[r2SCAN+rVV10] SiO₂(101) (α-cristobalite, 4.9 single silanols/nm²), band of the O-H stretch of weakly hydrogen-bonded OH bonded to Si (the lower in wavenumber of 2 such; 2 modes per cell) at the reacting site before the step O-H* + HfCp(NMe2)3 → O-Hf(C5H5)(NMe2)2* + HNMe2, cell covering 1.6 square nanometres (remark: not checked against measurements): infrared intensity (per cell, field normal to the surface) = 36 km/mol
[r2SCAN+rVV10] hydroxylated monoclinic HfO₂(-111) slab carrying 2.3 bridging and 2.3 terminal OH groups per square nanometer, band of the bend of OH bonded to two Hf (the higher in wavenumber of 2 such; one mode per cell) at the reacting site before the step OH* + MeSO3H → O3SMe* + H2O, cell covering 1.3 square nanometres (remark: not checked against measurements): infrared intensity (per cell, field normal to the surface) = 0.4 km/mol
[PBEsol] (0001) surface of β-Si₃N₄ bearing 6.0 NH₂ and 6.0 NH per square nanometer, band of the scissor of NH2 bonded to Si (7 modes per cell) at the reacting site before the step N-H* + HfI4 → N-HfI3* + HI, cell covering 1.5 square nanometres (remark: not checked against measurements; rough, from few k-points): infrared intensity (per cell, summed over both in-plane directions) = 48 km/mol
[r2SCAN+rVV10] otherwise H-saturated Si(110) surface, band of the Ge-H stretch of GeH3 bonded to Si (4 modes per cell) at the reacting site after the step Ge2H6(g) → GeH3* + GeH3* (at two top atoms that face each other across a trough (bare Si and bare Si)), cell covering 1.3 square nanometres (remark: not checked against measurements; the product may have lower forms): infrared intensity (per cell, field normal to the surface) = 60 km/mol